| Crystal | Symmetry | Functional | ρ [g cm⁻³] | Mean nearest-neighbor separation [angstrom] | Unit-cell parameter a [angstrom] | Lattice constant c [angstrom] | Mean nearest-neighbour (NN) distance of potassium for a coordination number of 12 [angstrom] | Mean nearest-neighbour (NN) distance of rubidium for a coordination number of 12 [angstrom] |
|---|---|---|---|---|---|---|---|---|
| RbKCl2F12 | R-3 | r²SCAN | 3.046 | 1.935 | 7.435 | 14.47 | 2.894 | 2.960 |